Computed values

amorphous In-Ga-Zn-O (In:Ga:Zn = 1:1:2), O atom (bonded to 1 In, 1 Ga and 1 Zn; 3.55 Å from the defect) at an O vacancy holding one H (charge +1; as H on metal; the missing O was bonded to 1 In, 1 Ga and 2 Zn; nearest metals Ga at 1.8 Å, Zn at 2.2 Å, In at 2.5 Å, Zn at 2.9 Å and Ga at 3.2 Å) by HSE06 on r2SCAN geometries (remark: such values missed their lab check; a learned potential made the glass) -> ¹⁷O quadrupole coupling C_Q (eQV_zz/h) 5.00 MHz
monoclinic ZrO2 (P21/c), As on O's site, on the O site with 3 Zr neighbours at a mean 2.09 Å, net spin 1 μB at charge +6 and 0 μB at charge +5, in a metastable form at charge +6 by DD-r2SCAN (remark: it has rearranged away from the named sites; one charge is never the lowest (negative U); an unsure charge correction; such values missed their lab check) -> reorganization energy in charge state +6, from the optimized geometry of charge state +5 1.11 eV, Huang–Rhys factor in charge state +6, starting from the geometry of charge state +5 25, ħω_eff, charge state q = +6, along the +6/+5 configuration coordinate 38 meV, reorganization energy in charge state +5, from the optimized geometry of charge state +6 1.37 eV, Huang–Rhys factor in charge state +5, starting from the geometry of charge state +6 31, ħω_eff, charge state q = +5, along the +6/+5 configuration coordinate 39 meV
ferroelectric Pca2_1 Hf0.5Zr0.5O2(001) film sandwiched between Mo(110) electrodes under short-circuit conditions, N = 8 cation planes, ordered solid solution, bcc Mo coherently strained to the film, abrupt single-domain slab, P measured from cubic Fm-3m fluorite, one monolayer of Ti in place of the top electrode's first plane by PBEsol on r2SCAN+rVV10 geometries (remark: not checked against measurements) -> energy difference between the two polarisation directions (upward minus downward) 0.57 J/m^2
BN (F-43m), substitutional Fe on the B site, charge -1, spin 2, about D2d symmetry, nucleus: Fe with 4 N at 1.84 Å, part of the defect and with the most spin by PBEsol on HSE06 geometries (remark: transition-metal guests' couplings missed their lab check; not a gapped ground state in this method; the orbital term is left out, and may be large) -> isotropic hyperfine constant a of iron-57 -8.78 MHz, axial component T of the ⁵⁷Fe hyperfine tensor (A∥ = a_iso + 2T) 1.35 MHz
dicobalt hexacarbonyl tert-butylacetylene adsorbed on hydroxylated monoclinic HfO2(-111), with 2.3 terminal OH, 2.3 bridging OH and 2.3 H2O per nm², coverage 0.76 per nm², intact by ωB97M-V//r2SCAN+rVV10 (remark: not checked against measurements) -> adsorption energy, defined as E(adsorbate/surface) − E(surface) − E(free adsorbate) -1.02 eV
rutile SnO2, substitutional Bi on the Sn site, net spin moment: 0 μB for charge +1, 1 μB for charge 0 by HISS + one-dimensional multiphonon theory with HSE06 coupling (remark: other routes probably dominate; such values missed their lab check badly, and real capture can be far faster) -> hole trapping cross-section at 300 K, direct multiphonon mechanism, trap charge 0 before capture 1e-24 cm²
Q³ α-cristobalite SiO2(101) surface (4.9 SiOH nm⁻²), gain peak (mostly the O-H stretch of hydrogen-bonded OH bonded to Si; the higher in wavenumber of 2 such) in the infrared difference spectrum (after less before, reacting groups only, field normal to the surface, 20 cm-1 line width) of the step O-SiMe3* + SiH(NMe2)3 → O-SiH(NMe2)2* + SiMe3(NMe2) (earlier: SiMe3(NMe2) binds at O-H and loses NMe2 as HNMe2), computational cell 1.6 nm² in area by r2SCAN+rVV10 (remark: not checked against measurements; the product may have lower forms) -> height-matched single-line IR intensity gained per simulation cell 16 km/mol
gaseous Cu(acac)2, name: bis(acetylacetonato)copper by G0W0@ωB97X-D3(BJ)//ωB97X-D3(BJ) (remark: not checked against measurements) -> BE of occupied level 19 (levels counted from the highest, degeneracies grouped) 12.6 eV, BE of occupied level 20 (levels counted from the highest, degeneracies grouped) 12.8 eV, BE of occupied level 21 (levels counted from the highest, degeneracies grouped) 13.0 eV, BE of occupied level 22 (levels counted from the highest, degeneracies grouped) 13.1 eV, BE of occupied level 23 (levels counted from the highest, degeneracies grouped) 13.2 eV, BE of occupied level 24 (levels counted from the highest, degeneracies grouped) 13.3 eV
near-interfacial aluminum vacancy in the Al2O3/Al0.25Ga0.75N(0001) system, 0.8 Å into the Al0.25Ga0.75N from interface 1 (Ga-face (0001) Al0.25Ga0.75N against Al2O3), site bonded to 3 N + 1 O by HISS (remark: one site in one model; the defect moves or rebonds away from this site; includes a wider rearrangement of the stack; not converged with the cell's size; the same calculation in HSE06 missed its lab check) -> defect transition level (+4/+3) above E_V of Al0.25Ga0.75N 0.84 eV, defect transition level (+3/+2) above E_V of Al0.25Ga0.75N 1.64 eV
the reactant complex of the gas-phase protolysis BBr3 + CH3CH(CH3)OH → BBr2OCH(CH3)2 + HBr, singlet by PW6B95-D3(BJ)//ωB97X-D3(BJ) (remark: not checked against measurements) -> enthalpy minus the summed enthalpies of the isolated reactants, all at 298 K -61.5 kJ/mol
the aqueous half-reaction [TiCl5(H2O)]⁻ + e⁻ ⇌ [TiCl5(H2O)]²⁻ by r2SCAN-D4/SMD//B3LYP-D4 with 12 explicit outer waters (remark: the method's mean absolute error on like measurements is 0.30 V) -> standard electrode potential vs SHE -0.13 V
bare Cu(111), surface Cu atom (bonded to H and 9 Cu, and to N of the adsorbate; 0.2 Å above the adsorbate-free surface's top heavy atom) beside the adsorbed product of the step N2H4 → NHNH2* + H* (N2H4 dissociates at a bond to H), coverage 1.14 per nm² by r2SCAN ΔSCF on r2SCAN+rVV10 geometries (remark: the product may have lower forms) -> E_B(Cu 2p3/2) (E_F = 0, calibrated to one experimental line) 932.56 eV, Cu 2p3/2 binding energy shift relative to the substrate peak -0.25 eV, initial-state term of ΔE_B(Cu 2p3/2) relative to the substrate line -0.09 eV, screening component of the substrate-referenced copper 2p3/2 binding-energy shift -0.16 eV